Task: estimate the ωB97M-V//ωB97X-D3(BJ) result for the gas-phase dissociative electron attachment e⁻ + TiCl4(OMe2) → TiCl4⁻ + Me2O (remark: not checked against measurements).
Answer: thermodynamic energy threshold E$_{thr}$ at 0 K -2.70 eV

Task: estimate the transition-state theory on ωB97M-V//r2SCAN+rVV10 result for the reaction Al(CH3)3(g) + NH2* → NH(Al(CH3)2)* + CH4(g) (exchange with a surface group; the two bonds swap partners) at a surface Ga atom on otherwise clean GaN(10-10) (a neighbouring N bears H, 1.32 nm² cell) (remark: not checked against measurements).
Answer: log10(rate/s⁻¹) per free site from the gas at 1 Torr, 700 °C 1.5, log10(rate/s⁻¹) per free site from the gas at 1 Torr, 900 °C 1.2, log10(rate/s⁻¹) per free site from the gas at 1 Torr, 1100 °C 1.1, lg(k/s⁻¹), adsorbed state → TS, at 700 °C 4.6, lg(k/s⁻¹), adsorbed state → TS, at 900 °C 6.2 and lg(k/s⁻¹), adsorbed state → TS, at 1100 °C 7.4

Q: What does LAK on r2SCAN geometries give for an O atom (bonded to 1 Ga and 2 Zn; 3.28 Å from the defect) at an O vacancy holding one H (charge +1; as H on metal; the missing O was bonded to 1 In and 3 Zn; nearest metals Zn at 1.9 Å, Zn at 1.9 Å, Zn at 2.3 Å, In at 2.4 Å and Ga at 3.6 Å) in amorphous InGaZnO4 (cooled at 270 K/ps) (remark: such values missed their lab check; a learned potential made the glass)?
A: The ¹⁷O quadrupolar coupling constant C_Q is 3.54 MHz.

Q: What does r2SCAN ΔSCF on r2SCAN+rVV10 geometries give for an S atom (in CH3S; bonded to C, and to 3 Ru of the surface) of reacted MeSH (split into CH3S (on Ru) and H (on Ru)) on clean Ru(0001) surface (coverage 0.99 per nm²) (remark: not checked against measurements; other products may be lower)?
A: The core-level S 2p3/2 binding-energy shift (relative to S bonded to H and C in gaseous MeSH, after adding the adsorbate-free surface's work function) is -1.53 eV, the initial-state part of the S 2p3/2 shift (relative to S bonded to H and C in gaseous MeSH, after adding the adsorbate-free surface's work function) is 2.48 eV and the final-state (screening) part of the S 2p3/2 shift (relative to S bonded to H and C in gaseous MeSH, after adding the adsorbate-free surface's work function) is -4.01 eV.

Q: What does HSE06 give for the N vacancy (V$_\text{N}$) in β-Si$_{3}$N$_{4}$ (No. 176) (on the N site with 3 Si neighbours at a mean 1.73 Å, net spin 0 μB at charge +3 and 1 μB at charge +2) (remark: one charge is never the lowest (negative U))?
A: The configuration coordinate displacement ΔQ for the +3/+2 transition is 3.93 amu^½ Å and the maximum atomic displacement between charge states +3 and +2 is 0.42 Å.

Q: What does B2GP-PLYP-D3(BJ)//ωB97X-D3(BJ) give for the gas-phase EI fragmentation IF$_{6}$ + e⁻ → [IF$_{5}$]⁺ + F + 2e⁻ (remark: not checked against measurements)?
A: The thermodynamic energy threshold E$_{thr}$ at 0 K is 13.63 eV.

Task: estimate the ωB97M-V//r2SCAN+rVV10 result for the ligand transfer F* + GaCl3 → Cl* + GaFCl2, which hands Cl to a top Hf atom (originally bonded to 5 F and 3 O) on fluorinated (-111) facet of m-HfO$_{2}$ carrying 18.3 F per square nanometre (1.31 nm² cell) (remark: not checked against measurements; other bonds change too; the starting site has a lower form; the surface is metastable, as it has a lower form).
Answer: energy of reaction between the separated reactants and the separated products 0.75 eV, reaction energy to the adsorbed products, referenced to the separated reactants, excluding desorption -0.58 eV and desorption energy of the volatile product 1.33 eV

Q: What does ωB97M-V with measured sublimation enthalpies and rev-vdW-DF2's formation energy of the solid give for the reaction Ir(EtCp)(cod)(g) + AlH3(N(CH3)3)(g) → IrAl(s) + cyclo[C(CHCH3)CHCHCHCH](g) + 5 C2H4(g) + HCN(g) + 2 H2(g) (cod: 1,5-cyclooctadiene) (remark: this method missed its lab check)?
A: The reaction enthalpy at 298 K is 3.21 eV.

Q: What does r2SCAN give for an O vacancy with added 2 H near the interface of amorphous SiO2 on amorphous InGaZnO4 (model 2) (0.4 Å into the amorphous SiO2 from interface 1) (remark: one site in one model; includes a wider rearrangement of the stack; binding against interstitial H probably comes from the glass's unlike sites, not an attraction; not checked against measurements)?
A: The H binding energy, positive when bound, referenced to 2 separate H_i 5.0 Å into a-SiO$_{2}$, E$_{F}$ at mid-gap of a-InGaZnO$_{4}$ is 1.40 eV.

Q: What does harmonic transition-state theory on RPBE//rev-vdW-DF2 give for the reaction Ti(N(CH3)2)* → Ti(CH3NCH2)* + H* on N/Ti-terminated TiN(100) (remark: the barrier may be too low, as DFT didn't follow the whole path)?
A: The log10 of the forward rate constant in s⁻¹ at 200 °C is 7.7, the log10 of the forward rate constant in s⁻¹ at 300 °C is 8.6 and the log10 of the forward rate constant in s⁻¹ at 400 °C is 9.3.

Task: estimate the ωB97M-V/C-PCM//B3LYP-D4 result for the Si(NH$_{2}$)$_{3}$-NHSi(NH$_{2}$)$_{3}$ + H2O reaction in aqueous solution (Si–N cleavage, silicon nitride cluster model) (3 further explicit waters, in pure water, associative path) (remark: this method missed its lab check; the change with temperature is unreliable; ωB97M-V's Si-N barriers are far below those from measured etch rates).
Answer: common logarithm of the transition-state theory (TST) rate per bond per second in pure water at 80 °C 0.1 and common logarithm of the transition-state theory (TST) rate per bond per second in pure water at 160 °C 0.8

Task: estimate the PBEsol + Boltzmann transport result for Al$_{5}$W (No. 182) (remark: the same calculation in r2SCAN missed its lab check).
Answer: ρ$_{ph}$ along the a axis at 373 K 13.1 micro-ohm cm, phonon-limited electrical resistivity along c at 373 K 19.8 micro-ohm cm and phonon-limited electrical resistivity at 373 K, averaged over directions 14.8 micro-ohm cm

Task: estimate the ωB97M-V//ωB97X-D3(BJ) result for the gas-phase dissociation ZrMeF⁻ → ZrMe + F⁻ (remark: not checked against measurements; a ground state's spin is unsure).
Answer: ΔE$_{diss}$(0 K) 4.20 eV

Task: estimate the optB88-vdW//rev-vdW-DF2 result for the reaction Al(CH3CH(CH2)CH3)2(Me-amd)* → Al(CH3CH(CH2)CH3)2* + Me-amd* on Al-terminated θ-CuAl2(001) (Me-amd: N,N'-dimethylacetamidinate) (remark: this method puts whole depositions too far uphill).
Answer: reaction energy with each species adsorbed separately 0.18 eV

Q: What does CCSD(T)//ωB97X-D3(BJ) give for dissociative electron ionisation of isolated AcOH (products: HOCO, CH$_{3}$⁺, 2 e⁻) (parent molecule: acetic acid)?
A: The thermodynamic energy threshold E$_{thr}$ at 0 K is 13.85 eV.

Task: estimate the PBEsol result for Mg-Sn co-doped wurtzite AlN with 16.7% Mg and 16.7% Sn on the cation sites (stress-free, one quasi-random Al32Mg8Sn8N48 cell, single domain) (remark: the same calculation in r2SCAN+rVV10 missed its lab check).
Answer: piezoelectric coefficient d$_{33}$ 7.7 pm/V, piezoelectric coefficient d$_{31}$ -3.3 pm/V, piezoelectric coefficient d$_{15}$ -4.5 pm/V and clamped-film piezoelectric coefficient d33,f along c 5.46 pm/V